The point defect Bi_Te in a sheet of Sc2Se2Te (1 in 7) was studied in DFT (PBEsol) (remark: doubtful: the moment doesn't fit the electron count, so bands are partly filled on this k-mesh), where its calculated widest gap near the Fermi level equals 0.610 eV and its calculated gap between filled and empty levels equals 0.000 eV. The neutral point defect V_O (4-fold site) in orthorhombic yttrium orthoaluminate (40-atom cell) was studied in HSE06+D3(BJ)-ATM, where its calculated widest gap near the Fermi level equals 3.612 eV and its calculated gap between filled and empty levels equals 3.612 eV. Within DFT (PBE), Ca substituting for La in Ba2LaRuO6 in R-3 (1 in 4) (remark: doubtful: the moment doesn't fit the electron count, so bands are partly filled on this k-mesh) is found to have a calculated widest gap near the Fermi level of 0.264 eV and a calculated gap between filled and empty levels of 0.000 eV. The neutral point defect H_i in Mg3Cd3S5Se in P3m1, no. 156 (36-atom cell) was studied in PBE+D3, where its calculated widest gap near the Fermi level equals 0.702 eV and its calculated gap between filled and empty levels equals 0.000 eV.